First-principles data

uncovered, distorted (100) face of TaN in its cubic phase, surface Ta atom (bonded to 5 N, and to C of the adsorbate; 0.5 Å below the adsorbate-free surface's top heavy atom) beside reacted CH3F (split into CH3 (on Ta) and F (on Ta)), adsorbed at an areal density of 0.65/nm² by PBEsol ΔSCF on r2SCAN+rVV10 geometries (remark: its lab check passed, but had no case like this; the thin slab distorts; the surface is metastable, as it has a lower form; the slab is probably too thin, so it may be 0.4 eV off; other products may be lower) => core-level Ta 4f7/2 binding-energy shift (relative to the substrate's own line) -0.33 eV